Computed values

Zr<sub>2</sub>CrZn [P4/mmm], (110) surface, 6.9 Å film by PBEsol+DMFT -> largest persistent d-electron local moment in the paramagnet 3.036 Bohr magnetons, maximum short-time (τ = 0) d-shell moment 3.435 Bohr magnetons
Mn<sub>2</sub>TiS<sub>4</sub> [C2/m] by PBEsol+DMFT -> largest persistent d-electron local moment in the paramagnet 3.006 Bohr magnetons, maximum short-time (τ = 0) d-shell moment 3.313 Bohr magnetons
NaRuPb<sub>2</sub>O<sub>6</sub> [P2<sub>1</sub>/c], (001) surface, 16.1 Å film by PBEsol+DMFT -> largest persistent d-electron local moment in the paramagnet 1.223 Bohr magnetons, maximum short-time (τ = 0) d-shell moment 1.938 Bohr magnetons
Hf2VS4Se2 [P-3m1], neutral V vacancy, 36-atom cell by PBEsol+DMFT -> largest persistent d-electron local moment in the paramagnet 0.433 Bohr magnetons, maximum short-time (τ = 0) d-shell moment 1.829 Bohr magnetons